First-principles data

crystal  space group  system  functional  remark  result
YbPd₂Si  -  (010) slab, about 10 Å thick, with Pt for the outermost Pd  PBEsol  doubtful: the average over energy may be far from the value at the Fermi level itself, and can even change the other way  electronic DOS in a window of about ±0.2 eV centered on the Fermi energy 2.836 states/eV per atom
Sc₆Pd₂GaSn₃  I4mm, #107  -  PBEsol  -  bulk modulus B 85 GPa
PbO2  Pnma  (001) surface, 11.3 Å film  BEEF-vdW  -  electron affinity χ 7.65 eV
TiPt₃Cu₂  P2/m, #10  -  EAM (force field)  doubtful: it relaxed to a cell whose proportions differ from the given one's by over 8%  atomic volume 13.9 Å^3/atom
(010) Ti₃MoC₄ surface  C2/m, #12  6.1 Å film  HSE06  doubtful: it includes the strain energy of another functional's geometry  surface energy σ 3.56 J/m2
pyrite-type GeN2  Pa-3  Mg substituting for Ge, 25% Mg  HSE06  doubtful: the cells may be in different spin or electronic states, so their differences needn't come from the stated change  calculated widest gap in the density of states around E_F 1.847 eV
Ti₃Ga₂O  P4₁32, #213  -  r2SCAN  -  E_f -1.34 eV/atom
Pb₄SnS₃Se₂  Cm, #8  -  r2SCAN  doubtful  electron band mass 0.22 mₑ